At the DD-RSH-CAM level, a nitrogen interstitial (N_i) in Hf3N4 (C2/m, monoclinic) shows a transition level above valence band (+3/+2) of 0.59 eV, a transition level below conduction band (+3/+2) of 1.40 eV, a transition level above valence band (0/-1) of 1.96 eV and a transition level below conduction band (0/-1) of 0.03 eV. According to r2SCAN+rVV10 with HSE06 band edges, sulfur-site phosphorus (P_S) in orthorhombic PdS2 has a transition level above valence band (0/-1) of 0.06 eV and a transition level below conduction band (0/-1) of 0.79 eV. At the r2SCAN with HSE06 band edges level, Si on Al's site in Al4SiC4 (P63mc) (site 2a at 0 0 0) (remark: further charges may be stable) shows a transition level above valence band (+1/0) of 1.91 eV and a transition level below conduction band (+1/0) of 0.02 eV. At the r2SCAN with HSE06 band edges level, F on O's site in Li8PbO6 (R-3) shows a transition level above valence band (+1/0) of 3.21 eV, a transition level below conduction band (+1/0) of 0.87 eV, a transition level above valence band (0/-1) of 3.40 eV and a transition level below conduction band (0/-1) of 0.69 eV. According to r2SCAN with HSE06 band edges, a zirconium interstitial (Zr_i) in Ca2Zr3O8 (C2/m, monoclinic) (remark: further charges may be stable) has a transition level above valence band (+4/+3) of 3.75 eV, a transition level below conduction band (+4/+3) of 1.65 eV, a transition level above valence band (+3/+2) of 4.38 eV, a transition level below conduction band (+3/+2) of 1.01 eV, a transition level above valence band (+2/+1) of 4.42 eV and a transition level below conduction band (+2/+1) of 0.97 eV. At the HSE06 level, a rubidium-on-barium antisite (Rb_Ba) in RbBaScSi3O9 (P2_1/c, monoclinic) (remark: further charges may be stable) shows a transition level above valence band (0/-1) of 0.75 eV and a transition level below conduction band (0/-1) of 5.75 eV. At the r2SCAN with HSE06 band edges level, sulfur-site fluorine (F_S) in Sc2S3 (Fddd, orthorhombic) (Wyckoff 16e, x = 0.37, y = 0.12, z = 0.12) (remark: further charges may be stable) shows a transition level above valence band (+1/0) of 1.97 eV and a transition level below conduction band (+1/0) of 0.02 eV. According to r2SCAN+rVV10 with HSE06 band edges, oxygen-site fluorine (F_O) in ethylene glycol (C2H6O2) (Wyck. 4a, frac. coords. 0.23 0.51 0.65) has a transition level above valence band (+1/-1) of 3.14 eV and a transition level below conduction band (+1/-1) of 4.30 eV.